Computed values

With PBEsol on HSE06 geometries, we obtain for an O vacancy (charge 0; 3.2 Å into the amorphous HfO2 from the interface; nearest its centre are Hf at 2.1 Å, Hf at 2.1 Å and Hf at 2.3 Å) in a stack of HfO2 on Si(001) (remark: atoms' shifts narrowly missed their lab check; one small model of the interface) an initial-state contribution to the defect-induced Hf 4f binding-energy shift ΔEB of an individual atom 2.1 Å from the defect center (algebraically lower of 2 distinct shifts at that distance) of -0.08 eV, a defect-induced ΔEB(Hf 4f) (initial state, one atom 2.1 Å from the defect center, higher of 2 distinct values there) of 0.01 eV, a defect-induced Hf 4f core-level binding-energy shift without final-state effects, for an individual atom 2.3 Å from the defect centre of -0.12 eV, a defect-induced O 1s core-level binding-energy shift without final-state effects, for an individual atom 2.5 Å from the defect centre of 0.10 eV, a defect-induced O 1s core-level binding-energy shift without final-state effects, for an individual atom 2.7 Å from the defect centre of 0.15 eV and a defect-induced initial-state O 1s binding-energy shift averaged over 3 atoms 2.9 Å from the defect center (lower-valued of 2 site types at that distance) of 0.06 eV. Calculations on an O vacancy with added N (charge +5; 0.4 Å into the amorphous In2O3 from the interface; nearest its centre are N at 0.0 Å, O at 1.2 Å and O at 1.3 Å) in a stack of amorphous HfO2 film on amorphous In2O3 with PBEsol on HSE06 geometries (remark: atoms' shifts narrowly missed their lab check; one small model of the interface; includes a wider rearrangement of the stack; an unsure alignment; atoms move off their sites; the passivant doesn't stay bonded at the defect; a lower structure may be missing) yield a defect-induced Hf 4f core-level binding-energy shift without final-state effects, for an individual atom 3.0 Å from the defect centre of 0.11 eV, a defect-induced O 1s core-level binding-energy shift without final-state effects, for an individual atom 3.3 Å from the defect centre of 0.70 eV, a defect-induced In 3d core-level binding-energy shift without final-state effects, for an individual atom 3.3 Å from the defect centre of 0.97 eV, an initial-state contribution to the defect-induced O 1s binding-energy shift ΔEB of an individual atom 3.4 Å from the defect center (algebraically lower of 2 distinct shifts at that distance) of 0.26 eV, a defect-induced ΔEB(O 1s) (initial state, one atom 3.4 Å from the defect center, higher of 2 distinct values there) of 1.27 eV and a defect-induced Hf 4f core-level binding-energy shift without final-state effects, for an individual atom 3.4 Å from the defect centre of 0.46 eV.